Task: estimate the DFT-r2SCAN result for an O atom (bonded to 2 In and 1 Ga; 3.29 Å from the defect) at an O vacancy (charge 0; the missing O was bonded to 2 Ga and 1 Zn; nearest metals Zn at 1.6 Å, Ga at 1.8 Å, Ga at 1.8 Å, Zn at 3.2 Å and In at 3.4 Å) in amorphous InGaZnO4 (cooled at 270 K/ps) (remark: such values missed their lab check; a learned potential made the glass).
Answer: ¹⁷O QCC (C_Q) 4.44 MHz and EFG tensor asymmetry 0.45